Computed values

CaPd4Sb2 [P42/mnm] by r2SCAN meta-GGA → bulk modulus K 111 GPa